crystal	system	functional	remark	result
extra H atom at an interstitial site near the amorphous HfO2/amorphous SiO2 interface	distance to interface 1 = 1.8 Å, in a-HfO2, CN(O) = 1 at q = +1, CN(Hf) = 2 at q = -1	HSE06	one site in one model; a metastable level; the H stays a proton, with its electrons on the stack's own atoms; not converged with the cell's size; this method missed its lab check; includes rebonding	vertical trap level E_T − E_V(a-HfO2) for charge -1 → 0 0.22 eV; Franck-Condon shift in the final state of the -1 → 0 charge transition 2.71 eV; ΔQ (0/-1) 22.3 amu^½ Å
oxygen vacancy (V_O) close to the interface between amorphous HfO2 and amorphous Al2O3	a-Al2O3 side, 5.0 Å from interface 1, site with 3 Al nearest neighbors	HSE06	one site in one model; a metastable level; includes a wider rearrangement of the stack; a lower state of another sort isn't counted; not converged with the cell's size; an unsure charge correction; a lower structure may be missing; this method missed its lab check; includes rebonding	vertical trap level E_T − E_V(a-HfO2) for charge +2 → +1 5.35 eV; Franck-Condon shift in the final state of the +2 → +1 charge transition 1.51 eV; vertical trap level E_T − E_V(a-HfO2) for charge +1 → +2 1.62 eV; Franck-Condon shift in the final state of the +1 → +2 charge transition 2.22 eV; ΔQ (+2/+1) 5.7 amu^½ Å